First-principles data

When Ta₂V₃Fe (R-3m) is calculated with hybrid DFT (HSE06) (remark: without LO-TO splitting), the highest phonon wavenumber at q = 0 (without LO–TO splitting) is 429 cm^-1.